Calculated properties

Sc₃GaAlN₅ in Imm2, no. 44, (010) face, slab thickness = 4.4 Å / r2SCAN+D3(BJ)-ATM / conduction band minimum below the vacuum level: 2.46 eV
Ga4Al2AsSb5 in C2, (100) surface, 12.8 Å film / PBEsol / conduction band minimum below the vacuum level: 4.23 eV
Na₃Ba₃PBi₂ in P-62m, no. 189, (10-10) face, slab thickness = 21.7 Å / HSE06 / conduction band minimum below the vacuum level: 2.40 eV
cadmium cyanamide in R-3m, no. 166, (10-10) face, slab thickness = 5.1 Å / HISS / conduction band minimum below the vacuum level: 4.56 eV
BaSrPBr in R3m, no. 160, (11-20) face, slab thickness = 6.8 Å / HSE06 / conduction band minimum below the vacuum level: 2.08 eV
HfSn2S2Se4, neutral Se vacancy (next to 2 Hf and 1 Sn) in a sheet, 27-atom cell / PBEsol / conduction band minimum below the vacuum level: 5.34 eV
SnPtSe4 in C2/m, sheet, 2 layers / rev-vdW-DF2 / conduction band minimum below the vacuum level: 5.05 eV
AlSCl in P3m1, no. 156, 2D sheet, layer count 3 / r²SCAN (remark: doubtful) / conduction band minimum below the vacuum level: 7.02 eV
FeGeOSe in Pca2₁, no. 29, 2D sheet, layer count 2 / BEEF-vdW (remark: not the ground state; doubtful: the cells may differ in a second way, such as a distortion that only some of them made, so their differences needn't come from the stated change) / conduction band minimum below the vacuum level: 4.57 eV
MgZn₃Se₃Te in R3m, no. 160, (11-20) face, slab thickness = 8.2 Å / HSE06 / conduction band minimum below the vacuum level: 3.33 eV
Sc₆TeO₁₂ in R-3, no. 148, (11-20) face, slab thickness = 9.2 Å / HSE06 / conduction band minimum below the vacuum level: 1.55 eV
yttrium orthoaluminate in Pnma, no. 62, (001) face, slab thickness = 5.2 Å / HSE12 / conduction band minimum below the vacuum level: 1.59 eV
IrAsTe in P2₁3, no. 198, (001) face, slab thickness = 12.3 Å / mBEEF / conduction band minimum below the vacuum level: 4.79 eV
Sn₂PtS₆, 2D sheet / HSE12 / conduction band minimum below the vacuum level: 4.33 eV
Cu₂CrSe₄ in P-42m, no. 111, 2D sheet, layer count 2 / r2SCAN-L / conduction band minimum below the vacuum level: 4.82 eV
PtSe2 in R-3m, sheet, 1 layer / HSEsol (remark: doubtful: this k-mesh is coarse for a metal) / conduction band minimum below the vacuum level: 4.24 eV
ScSe₂ in C2/m, no. 12, (001) face, slab thickness = 20.9 Å / r²SCAN / conduction band minimum below the vacuum level: 4.50 eV
RhAsS in P2₁3, no. 198, (110) face, slab thickness = 8.1 Å / r2SCAN+D3(BJ)-ATM / conduction band minimum below the vacuum level: 4.46 eV
neodymium oxysulfide in P-3m1, no. 164, (11-20) face, slab thickness = 3.9 Å / PBEsol / conduction band minimum below the vacuum level: 3.20 eV
Sc₄GeTe₄ in C2/m, no. 12, (110) face, slab thickness = 7.6 Å / r²SCAN / conduction band minimum below the vacuum level: 4.05 eV
Sn₄GeS₅Se₅, neutral selenium antisite on the sulfur site (site 4 of 5) in a sheet, cell size N_atoms = 30 / LDA (remark: doubtful) / conduction band minimum below the vacuum level: 5.87 eV
BeHgS₂ in Pmn2₁, no. 31, (010) face, slab thickness = 22.9 Å / TM / conduction band minimum below the vacuum level: 4.17 eV
Al₂SSe₂ in Imm2, no. 44, (110) face, slab thickness = 10.8 Å / PBEsol / conduction band minimum below the vacuum level: 4.23 eV
Ba2Ca2SbBiS in I4mm, (100) surface, 5.2 Å film / HSEsol / conduction band minimum below the vacuum level: 1.70 eV
inverse trirutile Cr₂WO₆ in P4₂/mnm, no. 136, (100) face, slab thickness = 9.1 Å / r²SCAN (remark: not the ground state) / conduction band minimum below the vacuum level: 5.66 eV
SbSe2, Bi substituting for Se (3-fold site) in a sheet, 1 in 48 / r²SCAN (remark: doubtful) / conduction band minimum below the vacuum level: 4.83 eV
Cu₂HgGeSSe₃ in Cm, no. 8, (010) face, slab thickness = 8.0 Å / PBEsol / conduction band minimum below the vacuum level: 4.45 eV
In₃Ga₂P₄Sb in Cm, no. 8, (010) face, slab thickness = 8.2 Å / TM / conduction band minimum below the vacuum level: 3.95 eV
MgSnO₂ in Ama2, no. 40, (100) face, slab thickness = 14.5 Å / optB86b-vdW / conduction band minimum below the vacuum level: 2.62 eV
Cu₂HgSiS₃Se in Cm, no. 8, (010) face, slab thickness = 3.9 Å / r2SCAN+D3(BJ) / conduction band minimum below the vacuum level: 4.77 eV
thallium hexafluoroantimonate in C2/m, no. 12, (100) face, slab thickness = 11.4 Å / HSE06 / conduction band minimum below the vacuum level: 3.78 eV
SrMg₂H₆ in P-31m, no. 162, (10-11) face, slab thickness = 10.0 Å / TASK / conduction band minimum below the vacuum level: 0.55 eV